{"formula": "tetragonal Ta2W2Ir", "sg": "I4/mmm", "xc": "LDA", "formation energy [eV/atom]": -0.20}